Simulation summary

| formula | case | method | net Bader charge on O in the ground state [e] | change in O Bader charge relative to the perfect crystal [e] |
|---|---|---|---|---|
| monoclinic HfO2 | Cd substitutional on Hf, charge 0, atom: O with 1 O at 1.49 Å and 3 Hf at 2.21 to 2.27 Å, 4.5 Å from the defect | DFT-r2SCAN | -0.74 | 0.55 |
| A-La2O3 | pair made of a Si substitutional on La and a Sr substitutional on La, charge 0, atom: O with 1 Si at 1.65 Å, 2 La at 2.62 to 2.63 Å and 1 Sr at 2.90 Å, 1.6 Å from the defect | DFT-r2SCAN | -1.57 | -0.21 |